{"formula": "Mg2La2Ag2Si3Ge", "sg": "C2", "xc": "HSE", "volume [Å³/atom]": 20.6}
{"formula": "VSnO4", "sg": "I41md", "xc": "GGA-PBEsol", "volume [Å³/atom]": 10.9}
{"formula": "Rb2AuCuSe2", "sg": "C2/m", "case": "+2% uniaxial strain along [100]", "xc": "r²SCAN", "volume [Å³/atom]": 34.6}
{"formula": "ZnH₂CdO₂Cl₂", "sg": "P3m1", "xc": "GGA-PBEsol", "volume [Å³/atom]": 13.6}
{"formula": "Mn₃Fe₅", "sg": "R32", "xc": "PET-OMat-S (machine-learned potential)", "volume [Å³/atom]": 11.3}
{"formula": "In₄GaN₅", "sg": "Immm", "xc": "GGA-PBEsol", "volume [Å³/atom]": 12.0}
{"formula": "CsBrF₂", "sg": "Pnnm", "xc": "PET-MAD-S 1.6+D3(BJ) (machine-learned potential)", "volume [Å³/atom]": 27.2}
{"formula": "MgCdSe₂", "sg": "P4/mmm", "xc": "HSEsol", "volume [Å³/atom]": 21.3}
{"formula": "CuCoP", "sg": "P4/nmm", "xc": "r²SCAN+rVV10", "volume [Å³/atom]": 11.7}
{"formula": "InGa₃Al₂N₆", "sg": "P3m1", "xc": "BLYP", "volume [Å³/atom]": 12.5}
{"formula": "Zr₄AgGa", "sg": "I422", "xc": "GGA-PBEsol", "volume [Å³/atom]": 20.1}
{"formula": "Mg₃PtSi₃Ge₂", "sg": "P-62m", "xc": "PET-OMAD-S (machine-learned potential)", "volume [Å³/atom]": 17.0}
{"formula": "Ag₅SnSb", "sg": "P4/mmm", "xc": "DFT-LDA", "volume [Å³/atom]": 19.4}
{"formula": "WAlS₄", "sg": "Cmmm", "xc": "r²SCAN-L", "volume [Å³/atom]": 19.0}
{"formula": "Cr₃PdN", "sg": "Pm-3m", "xc": "r²SCAN", "volume [Å³/atom]": 11.0}
{"formula": "chalcopyrite MgSiAs₂", "case": "under biaxial strain of -3% in the (110) plane", "xc": "PET-OMat-S+D3(BJ) (machine-learned potential)", "volume [Å³/atom]": 22.5}